DFT results

When Mo-site Y in amorphous MoN (avg. over sites) is calculated with PBEsol on r²SCAN geometries (remark: not checked against measurements; a learned potential made the glass; the glass settled further at some sites; only 2 sites gave a value; sites were chosen for an easy hop of the host's atom), the E_b(solute–V_Mo), neighbouring pair, positive for attraction is 1.49 eV and the ΔQ relative to Mo self-diffusion (ΔE_m − E_b, vacancy mechanism, E_b > 0 for attraction) is -2.39 eV.